Crystal; Space group; Method; Atomic volume [Å3/atom]
Sr3Ca3Sn2Si; P-62c; GAM; 35.3